DFT (PBEsol) run on orthorhombic BaPbTi2O6 in Pmm2, orthorhombic finished: unit cell dimension a = 3.933 Å, b = 7.850 Å, lattice parameter c = 4.099 Å, ρ_calc = 7.036 g/cc, mean nearest-neighbour distance = 2.043 Å